DFT results

The band of the umbrella of CH3 bonded to N (3 modes per cell) at the reacting site after the step Si-H* + Hf(NEtMe)4 → Si-Hf(NEtMe)3* + HNEtMe on dimerized Si(100) slab (2×1 reconstruction, one terminal H per dimer atom) (in-plane cell area of 1.2 nm²) was studied in rev-vdW-DF2 (remark: not checked against measurements; the product may have lower forms), where its infrared intensity per cell for polarization perpendicular to the surface equals 0.2 km/mol.